Within LAK on r2SCAN geometries, the metal atom (of those within 4 Å) whose 1s level changes most at interstitial H (charge +1) in indium gallium oxide (amorphous, 3 In per 1 Ga) (remark: such values missed their lab check; a learned potential made the glass; some sites aren't minima in HSE06; some sites include a lasting rearrangement of the glass) is found to have an absolute ⁷¹Ga C_Q (mean of 8 sites where that metal is Ga) of 18.7 MHz, a lowest gallium-71 quadrupolar coupling magnitude C_Q across 8 sites where the atom is gallium of 12.9 MHz, a magnitude of the strongest ⁷¹Ga NMR quadrupolar coupling C_Q among 8 such Ga sites of 26.5 MHz, a std. dev. (1σ) of abs(C_Q) for ⁷¹Ga over 8 sites where the atom is Ga of 4.6 MHz, an average absolute ⁷¹Ga C_Q of the 4 Ga sites with 4 O bonds of 21.0 MHz and an average absolute ⁷¹Ga C_Q of the 3 Ga sites with 5 O bonds of 16.5 MHz.
The nearest metal to an H on metal at interstitial H (charge -1) in amorphous Ga-Zn oxide (Ga:Zn = 1:2) was studied in r2SCAN (remark: such values missed their lab check; a learned potential made the glass; some sites include a lasting rearrangement of the glass; most sites probably have a lower form), where its absolute ⁷¹Ga C_Q (mean of 7 sites where that metal is Ga) equals 22.1 MHz, its lowest gallium-71 quadrupolar coupling magnitude C_Q across 7 sites where the atom is gallium equals 7.1 MHz, its magnitude of the strongest ⁷¹Ga NMR quadrupolar coupling C_Q among 7 such Ga sites equals 32.2 MHz and its std. dev. (1σ) of abs(C_Q) for ⁷¹Ga over 7 sites where the atom is Ga equals 10.1 MHz.
The metal atom (of those within 4 Å) whose 1s level changes most at an O vacancy (charge +2) in indium gallium oxide (amorphous, 1 In per 1 Ga) was studied in HSE06 on r2SCAN geometries (remark: such values missed their lab check; a learned potential made the glass; some sites include a lasting rearrangement of the glass), where its absolute ⁷¹Ga C_Q (mean of 11 sites where that metal is Ga) equals 22.3 MHz, its lowest gallium-71 quadrupolar coupling magnitude C_Q across 11 sites where the atom is gallium equals 8.0 MHz, its magnitude of the strongest ⁷¹Ga NMR quadrupolar coupling C_Q among 11 such Ga sites equals 37.2 MHz, its std. dev. (1σ) of abs(C_Q) for ⁷¹Ga over 11 sites where the atom is Ga equals 9.8 MHz, its average absolute ⁷¹Ga C_Q of the 5 Ga sites with 4 O bonds equals 27.3 MHz and its average absolute ⁷¹Ga C_Q of the 6 Ga sites with 5 O bonds equals 18.2 MHz.
The metal atom (of those within 4 Å) whose 1s level changes most at interstitial H (charge +1) in indium gallium oxide (amorphous, 2 In per 1 Ga) was studied in r2SCAN (remark: such values missed their lab check; a learned potential made the glass; some sites include a lasting rearrangement of the glass), where its average absolute ⁷¹Ga C_Q of the 3 Ga sites with 6 O bonds equals 24.1 MHz.